Computed values

A native O interstitial in monoclinic zirconium(IV) oxide [P21/c] (M_tot = 0 μ_B at q = 0, M_tot = 1 μ_B at q = -1) was studied in r2SCAN (remark: one charge is never the lowest (negative U)), where its mass-weighted displacement ΔQ between the charge states (0/-1) equals 5.85 amu^½ Å and its largest displacement of an atom between the charge states (0/-1) equals 0.99 Å.
a regular Hf atom (as a self-trapping site) near the interface of amorphous HfO2 on amorphous In3GaZn2O8 (interface 1, depth 2.4 Å into a-HfO2, 6 oxygen neighbors) was studied in HSE06 (remark: one site in one model; the glass itself may hold the carrier; includes a wider rearrangement of the stack; involves a charge at which the stack's own anions bond to each other; not converged with the cell's size; this method missed its lab check; includes rebonding), where its mass-weighted displacement ΔQ between the charge states (+2/0) equals 15.0 amu^½ Å.
substitutional zinc (Zn_Hf) near the interface in an amorphous HfO2-on-InGaZnO4 stack, both layers amorphous (interface 2, depth 2.6 Å into a-HfO2, 6 oxygen neighbors) was studied in HSE06 (remark: one site in one model; includes a wider rearrangement of the stack; involves a charge at which the stack's own anions bond to each other; not converged with the cell's size; this method missed its lab check; includes rebonding), where its mass-weighted displacement ΔQ between the charge states (+1/-2) equals 22.2 amu^½ Å.
A Zr vacancy defect in zircon-type ZrSiO4 (M_tot = 2 μ_B at q = +2, M_tot = 1 μ_B at q = +1) was studied in HSE06, where its mass-weighted displacement ΔQ between the charge states (+2/+1) equals 2.38 amu^½ Å and its largest displacement of an atom between the charge states (+2/+1) equals 0.18 Å.
Ir on Ge's site in rutile GeO2 [P42/mnm] (net spin 2 μB at charge +1 and 1 μB at charge 0) was studied in r2SCAN, where its mass-weighted displacement ΔQ between the charge states (+1/0) equals 0.81 amu^½ Å and its largest displacement of an atom between the charge states (+1/0) equals 0.04 Å.
A native Al interstitial in wurtzite aluminium nitride [P63mc] (M_tot = 1 μ_B at q = +2, M_tot = 0 μ_B at q = +1) was studied in DD-r²SCAN (remark: one charge is never the lowest (negative U)), where its mass-weighted displacement ΔQ between the charge states (+2/+1) equals 3.76 amu^½ Å and its largest displacement of an atom between the charge states (+2/+1) equals 0.48 Å.
Within HSE06, an O vacancy near the interface of Hf0.5Zr0.5O2/SiO2 on Si(001) (0.6 Å into the amorphous SiO2 from interface 2, the first interface of SiO2 with Hf0.5Zr0.5O2, at a site bonded to 2 Si) (remark: one site in one model; a metastable level; the carrier is trapped on other atoms nearby; not converged with the cell's size; this method missed its lab check; includes rebonding) is found to have a mass-weighted displacement ΔQ between the charge states (+2/+1) of 6.4 amu^½ Å.
Within HISS, B on Ga's site next to a vacancy of N in wurtzite GaN [P63mc] (net spin 0 μB at charge +3 and 1 μB at charge +2) (remark: one charge is never the lowest (negative U)) is found to have a mass-weighted displacement ΔQ between the charge states (+3/+2) of 4.08 amu^½ Å and a largest displacement of an atom between the charge states (+3/+2) of 0.27 Å.
interstitial H near the interface of SiO2 on 4H-SiC(1-100) (5.6 Å into the amorphous SiO2 from interface 2, bonded to 1 O at charge +1, bonded to 1 O at charge -1) was studied in HSE06 (remark: one site in one model; a metastable level; the H stays a proton, with its electrons on the stack's own atoms; this method missed its lab check; includes rebonding), where its mass-weighted displacement ΔQ between the charge states (+1/0) equals 7.8 amu^½ Å.
A Te-for-O substitution in bixbyite diindium trioxide (M_tot = 1 μ_B at q = +1, M_tot = 0 μ_B at q = 0) was studied in r2SCAN (remark: one charge is never the lowest (negative U)), where its mass-weighted displacement ΔQ between the charge states (+1/0) equals 6.20 amu^½ Å and its largest displacement of an atom between the charge states (+1/0) equals 0.34 Å.
Within HSE06, a C-for-La substitution in hexagonal lanthanum sesquioxide [P-3m1] (M_tot = 1 μ_B at q = -4, M_tot = 0 μ_B at q = -5) (remark: the same atoms are lower as another defect; an unsure charge correction) is found to have a mass-weighted displacement ΔQ between the charge states (-4/-5) of 4.78 amu^½ Å and a largest displacement of an atom between the charge states (-4/-5) of 0.48 Å.
A Li–C defect pair (Li(i)–C(O)) in α-quartz silicon(IV) oxide (net magnetization 1 μB (q = +2), 2 μB (q = +1), metastable geometry for q = +1) was studied in r2SCAN (remark: one charge is never the lowest (negative U); the pair isn't bound at some charges), where its mass-weighted displacement ΔQ between the charge states (+2/+1) equals 8.70 amu^½ Å and its largest displacement of an atom between the charge states (+2/+1) equals 1.05 Å.